Simulation summary

| Crystal | Space group | Method | ΔE_mix vs. P312 CsLiTeCl6 and P312 CsLiTeBr6 [meV/atom] |
|---|---|---|---|
| Br2Cl4CsLiTe | No. 5 | BLYP+D3(BJ) | -6.695 |